Compound, Symmetry, Case, Method, Remark, Surface energy [J m⁻²]
U₂SbN₂, "I4/mmm, #139", "(101) surface plane, 10.9 Å film", r²SCAN, doubtful: it includes the strain energy of another functional's geometry, 1.22